compound, symmetry, case, theory, remark, result
amorphous InGaZnO4, -, "O atom (bonded to 2 In and 2 Ga; to 3 In and 2 Ga without the defect; 3.89 Å from the defect) at an O vacancy (charge +2; the missing O was bonded to 2 In, 1 Ga and 1 Zn; nearest metals In at 2.3 Å, Zn at 2.4 Å, In at 2.5 Å, Ga at 2.8 Å and Zn at 3.3 Å)", LAK on r2SCAN geometries, such values missed their lab check; a learned potential made the glass, ¹⁷O QCC (C_Q) -2.59 MHz
reaction N2* → 2 N* on Ni-terminated δ-Ni2Si(100) (axes b < a < c), -, -, r2SCAN+rVV10//rev-vdW-DF2, the same calculation in rev-vdW-DF2 missed its lab check; a much lower path may exist, forward activation barrier from the adsorbed reactant 2.54 eV; saddle-point energy with respect to the gaseous reactant 1.52 eV
AlN(0001) with 0.75 ML NH₂ and 0.25 ML NH₃ on the top-layer Al atoms, -, "band of the scissor of NH2 bonded to Al (the higher in wavenumber of 2 such; 2 modes per cell), A_cell = 1.0 nm²", r2SCAN+rVV10, not checked against measurements; the slab has an unscreened polarization field, "integrated IR absorption intensity per cell, polarised along the surface normal 0.0 km/mol"
"Si(100)-(2×1), with one H on each dimer atom", -, "full inhibitor layer of ethanol (bound by EtOH → C2H5O* + H*, opening a bond of the surface), 1.18 nm² cell, 3.4 molecules per nm²", r2SCAN+rVV10, this layer may not form, highest occupied level of the slab relative to vacuum -4.52 eV; vacuum-referenced conduction band minimum (CBM) of the slab -2.81 eV
single gas-phase pair of neutral Mg and Mo atoms, -, "lowest state found, referenced to the free atoms", scalar-relativistic LDA, not checked against measurements, interatomic potential at 1.8 Å 4.202 eV; interatomic potential at 2 Å 1.872 eV; interatomic potential at 2.2 Å 0.470 eV; interatomic potential at 2.4 Å -0.320 eV; interatomic potential at 2.6 Å -0.661 eV; interatomic potential at 2.8 Å -0.757 eV
the reaction MoO(NH2)Cl2* + H* → MoO(NH2)Cl* + HCl* on Mo/N-terminated β-Mo2N(001), -, -, rev-vdW-DF2, "this method missed its lab check; the program warned about an electronic state; only an estimate, as no saddle converged", E_a relative to separately adsorbed reactants 2.64 eV
bare Co(0001), -, "band of the C-C stretch of CH3 bonded to C (mixed with the rock of CH3 bonded to C; skeletal bend at S bonded to C and three Co; one mode per cell) at the reacting site after the step EtSH → SEt* + H* (EtSH dissociates at a bond to H), 0.8 nm² cell", rev-vdW-DF2, the product may have lower forms, bond length averaged over the stretching bonds 1.516 angstrom
α-Al₂O₃, -, "N-on-O substitution adjacent to a C-on-O substitution, charge +1, spin 1, about C1 symmetry, nucleus: Al with 5 O at 1.86 to 1.99 Å and 1 C at 2.02 Å, 2.02 Å from the atom with the most spin", HSE06, "the ground state is unsure; the sign means little, as η is near 1", aluminum-27 nuclear quadrupole coupling eQV_zz/h -4.50 MHz; quadrupole asymmetry parameter 0.91
amorphous SiO2 with 4.1 OH per nm², -, "reaction O-H* + Hf(NMe2)4 → O-Hf(NMe2)3* + HNMe2 (Hf(NMe2)4 = tetrakis(dimethylamido)hafnium) at a full inhibitor layer of butyl(dimethylamino)dimethylsilane (bound by SiMe2(nBu)(NMe2) + H* → SiC6H15* + C2H7N; 2.1 per nm²), less one molecule per cell,, 1.45 nm² cell", rev-vdW-DF2//r2SCAN+rVV10, not checked against measurements; one patch of a glass that a learned potential made; the slab has a lower form, adsorbed-product state energy with respect to the isolated reactants -1.83 eV; overall energy change of reaction from isolated reactants to isolated products -1.48 eV
intermediate of the gas-phase ligand exchange Rh(cod)Cp + Al(CH3)3 → Rh(CH3)(cod) + Al(CH3)2Cp, -, "singlet, with both the old and the new bonds; cod: 1,5-cyclooctadiene", ωB97X-D3(BJ), -, "ΔS(298 K, 1 bar) relative to separated reactants -206.7 J/(mol K); length of the extra rhodium-aluminum bond connecting the two reaction partners 2.66 angstrom; Rh-Al MBO (additional reactant–reactant bond) 0.23; net Hirshfeld charge on the first reactant moiety 0.19 e"
ZrO₂, #137, Ag interstitial defect, r2SCAN with HSE06 band edges, a lower state may be missing; less sure for a partly filled d or f shell; an unsure finite-size correction; the host's gap may be too narrow, E(4+/3+) - E_VBM 0.93 eV; E_CBM - E(4+/3+) 4.78 eV
an isolated pair of neutral Y and Lu atoms, -, "lowest electronic state found, the interaction energy over the bare nuclei's repulsion", scalar-relativistic r2SCAN, not checked against measurements, interatomic screening function at 2.4 Å separation -3.33e-05; interatomic screening function at 2.6 Å separation -7.51e-05
bilayer of a-Al₂O₃ on top of a-InGaZnO₄, -, O atom (bonded to 4 Al at 1.85 to 1.98 Å; 4.0 Å from the defect's centre; 1.1 Å into the amorphous Al2O3 from the interface) at an O vacancy (charge +2; 5.1 Å into the amorphous Al2O3 from the interface) in a stack, HSE06 ΔSCF, atoms' shifts narrowly missed their lab check; one small model of the interface; includes a wider rearrangement of the stack; the band offset between the layers probably has the wrong sign; not converged with the cell's size, O 1s CLS vs. mean BE inside defect-free a-InGaZnO₄ 2.32 eV
zinc-blende GaAs, F-43m, Sr on Ga's site, HSE06, not checked against measurements, full width at half maximum of the emission band at 300 K for electron capture at charge 0 0.36 eV
single gas-phase pair of neutral Rb and Zr atoms, -, "lowest state found, referenced to the free atoms", scalar-relativistic LDA, not checked against measurements, interatomic potential at 1.3 Å 60.47 eV; interatomic potential at 1.4 Å 40.97 eV; interatomic potential at 1.5 Å 27.85 eV; interatomic potential at 1.6 Å 18.78 eV; interatomic potential at 1.8 Å 8.109 eV; interatomic potential at 2 Å 3.145 eV
a-InGaO (In:Ga = 1:2), -, "Ga atom (neighbours O at 1.81, 1.85 and 1.89 Å; nearest metal Ga at 2.86 Å; 1.91 Å from the defect) with the most spin in its sphere at an O vacancy (charge +1; the missing O was bonded to 2 In and 1 Ga; nearest metals Ga at 1.9 Å, In at 2.1 Å, In at 2.7 Å, Ga at 3.5 Å and Ga at 3.5 Å)", HSE06 on r2SCAN geometries, a learned potential made the glass; this form is never the stable one in HSE06, s contribution to the local spin moment in the PAW sphere 0.066 electrons; p-orbital spin population in the atom's PAW sphere 0.094 electrons; l = 2 spin population in the atom's PAW augmentation sphere 0.006 electrons
borophosphosilicate glass (BPSG) with 3 B and 2 P atoms per 14 Si atoms (Si₂₈B₆P₄O₇₅ cell), -, "reaction Si-O + NH3 → Si-NH2 + H-O of one molecule with one Si-O bond, avg. over 3 typical bond sites", r2SCAN+rVV10, "barely checked against measurements; the glass is a bond-switching model; probably about 0.2 eV too low, to judge by coupled cluster on molecules; at some sites a higher saddle may lie on the way", reaction barrier measured from the free molecule and the empty glass 1.69 eV
bare Ru(0001), -, "reaction Ru(PhEt)(Et-chd) → Ru(PhEt)* + Et-chd* (Ru(PhEt)(Et-chd) = (1-ethyl-1,4-cyclohexadiene)(ethylbenzene)ruthenium) at a full inhibitor layer of acetylacetone (enol) (bound by Hacac → C5H7O2* + ½ H2; 2.5 per nm²), less one molecule per cell,, 1.57 nm² cell", r2SCAN+rVV10, "not checked against measurements; from a constrained structure, not a true saddle; the inhibitors move aside, over an unknown barrier", "TS energy relative to separated reactants 1.54 eV; activation energy E_a referenced to the adsorbed state 2.82 eV; shift of the transition-state energy by the inhibitor, inhibited less uninhibited surface, each at its best site 3.65 eV"
Cu2O(100) with 5.6 bridging OH per nm² (a model of copper's native oxide), -, "reaction O-[C3H9Si]* + Ru(EtCp)2 → O-Ru(EtCp)* + [C3H9Si]EtCp (Ru(EtCp)2 = bis(ethylcyclopentadienyl)ruthenium) at a full inhibitor layer of (dimethylamino)trimethylsilane (bound by SiMe3(NMe2) + H* → SiC3H9* + C2H7N; 2.8 per nm²), 1.43 nm² cell, gas at 10 Pa", transition-state theory on rev-vdW-DF2//r2SCAN+rVV10, "not checked against measurements; from a constrained structure, not a true saddle; with estimated vibrations", log10 of the forward rate constant from the adsorbed state (s⁻¹) at 250 °C -40.6
HfO₂, #29, "missing Hf atom, μ_tot(q = -3) = 1 μB, μ_tot(q = -4) = 0 μB, q = -4 in a metastable atomic configuration", r²SCAN, one charge is never the lowest (negative U), mass-weighted atomic displacement between the relaxed -3 and -4 charge states 3.53 amu^½ Å; largest atomic displacement between the -3 and -4 charge states 0.26 angstrom
the reactant complex of the gas-phase insertion Si2H6 + SiH2 → Si3H8, -, singlet, r2SCAN-D4//ωB97X-D3(BJ), not checked against measurements, enthalpy change from the free reactants at 298 K -80.8 kJ/mol
wurtzite AlN with Zn on 8.33% of the cation sites and Hf on 8.33% of the cation sites, -, "(0001) film at -1% biaxial strain, one quasi-random Al40Zn4Hf4N48 cell", r2SCAN+rVV10, -, N effective coordination number 3.9; mean bond length around N 1.902 angstrom
reaction NbH3Cp2* + H* → NbH3(Cp)* + CpH* on Si-terminated NbSi2(10-12), -, -, optB88-vdW//rev-vdW-DF2, this method puts whole depositions too far uphill; the surface itself rearranges, reaction energy for separately adsorbed reactants and products -1.31 eV
"4H-SiC(0001), with one H on each top Si atom", -, "N atom (in N2, which has no bond to the surface; bonded to N; accepting an H bond from O; one of 2 alike) of reacted N2O (split into N2 (with no bond to the surface) and OH (with H from the slab, on Si)), coverage 1.02 per nm²", r2SCAN on r2SCAN+rVV10 geometries, other products may be lower, Bader effective charge of nitrogen in the ground state -0.19 e